formula, symmetry, system, functional, remark, result
ThOsSi3, I4mm, "neutral Os vacancy, 25-atom cell, from the pure elements", r²SCAN-L, doubtful: it includes the strain energy of another functional's geometry, defect formation enthalpy ΔHf 2.84 eV
hexagonal WSi2, P6222, "Al atom occupying a W lattice site (Al(W)), site fraction 1/9", PET-OMat-S (machine-learned potential), -, substitutional energy 2.76 eV
cubic Cs2HfBr6(111), -, 18.7 Å slab, DFT-LDA, -, electron affinity 3.19 eV
Cs1 Hg1 Rb1 Te1, F-43m, "neutral Te-on-Hg antisite defect (Te(Hg)), 32 atoms per supercell", r2SCAN meta-GGA, -, average outward displacement of the defect's nearest neighbors -0.073 Å; maximum atomic displacement in the host lattice 0.268 Å
InGaAl2N4, C2/m, -, evGW0@r²SCAN, -, calculated largest Eg near the Fermi energy 3.425 eV; calculated HOMO-LUMO gap 3.425 eV
ZrPtPd2, Cmcm, "(001) surface, 9.2 Å film", HSE06 hybrid DFT, -, density of electronic states g(E) within roughly 0.2 eV on either side of the Fermi level 0.200 states/eV per atom
Ba2 La1 O7 Ti2, I4/mmm, "neutral Ba-site vacancy (V(Ba)), relative to the pure elements, supercell of 24 atoms", WC, doubtful: it includes the strain energy of another functional's geometry, defect formation enthalpy ΔHf 2.68 eV
Ta2S3, P21/m, -, r2SCAN meta-GGA, -, formation enthalpy -1.17 eV/atom